Simulation summary

PrScS3 (space group Pnma) by r2SCAN+rVV10 => bulk modulus 83 GPa
SrAu5 (space group P6/mmm) by DFT (r2SCAN) => bulk modulus 104 GPa
Mg₃Te₂Se (space group Cc, no. 9) by r2SCAN+rVV10 => bulk modulus 42 GPa
LiBiMg₇Sn₃O₁₆ (space group P2, no. 3) by DFT (r2SCAN) => bulk modulus 134 GPa
BaGe (space group Cmcm, no. 63) by DFT (r2SCAN) => bulk modulus 32 GPa
Rh₂SbTe (space group P6̄m2, no. 187) by r2SCAN+rVV10 => bulk modulus 151 GPa
CuPd7S8 (space group Pm) by DFT (r2SCAN) => bulk modulus 119 GPa
VW₂Ni₄Pt₂ (space group Immm, no. 71) by DFT (r2SCAN) => bulk modulus 273 GPa
Na₁₁Nb₄O₁₆ (space group C2/m, no. 12) by DFT (r2SCAN) => bulk modulus 68 GPa
PbZrO4 (space group P21) by DFT (r2SCAN) => bulk modulus 150 GPa
Fe₃Pt₂Ga (space group Immm, no. 71) by DFT (r2SCAN) => bulk modulus 182 GPa
Sc₂Co₃Ge (space group P6₃/mmc, no. 194) by DFT (r2SCAN) => bulk modulus 132 GPa
Re₂CoOs (space group Cmcm, no. 63) by DFT (r2SCAN) => bulk modulus 381 GPa
Rb₂ZnBe₂Te₄ (space group Ibam, no. 72) by r2SCAN+rVV10 => bulk modulus 25 GPa
Ta₃GaGe₄As (space group C2, no. 5) by DFT (r2SCAN) => bulk modulus 161 GPa
GdCuGe24Si32BP5 (space group P1) by DFT (r2SCAN) => bulk modulus 83 GPa